Simulation summary

1. In3AlAs4 (P-43m), W on In's site, an ordered alloy: r2SCAN+rVV10 Bader charge of the W atom (defect charge +2) 1.06 e, Bader charge of the W atom (defect charge +1) 1.00 e
2. ordered Hf₀.₅Zr₀.₅O₂ (P1̄), interstitial W atom (Wᵢ), ordered alloy: r²SCAN (remark: this charge state isn't settled) Bader charge of the W atom (defect charge +4) 2.40 e
3. ZnTe (zinc telluride) (F4̄3m), interstitial W atom (Wᵢ): r2SCAN+rVV10 (remark: this charge state isn't settled) Bader charge of the W atom (defect charge -2) 0.37 e
4. anatase titanium(IV) oxide, substitutional W impurity at the Ti site (WTi): r²SCAN Bader charge of the W atom (defect charge +2) 3.20 e
5. substrate-free 1L 2H-MoS₂ with one W adatom: HSE (remark: the same atoms are lower as another defect; such sites, shapes and spins missed their lab check) Bader charge of the W atom (charge +1) 1.05 e, net spin moment (charge 0) 0.0 μB, distance from the W atom to its nearest neighbour, S (charge 0) 2.29 Å, height of the W atom above the sheet's outer atomic plane (charge 0) 0.03 Å, Bader charge of the W atom (charge 0) 0.99 e, net spin moment (charge -1) 1 μB
6. zinc-blende BP (F-43m), interstitial W: r²SCAN Bader charge of the W atom (defect charge +2) 0.89 e, Bader charge of the W atom (defect charge +1) 0.80 e, Bader charge of the W atom (defect charge 0) 0.75 e